First-principles data

* β-Si3N4, Si on the N site complexed with Ti substituting for Si (SiN–TiSi), charge +2, Cs symmetry: RPBE at r2SCAN's lattice (remark: the ground state's spin is unsure) bond length Si-N (the shortest at the defect) 1.672 Å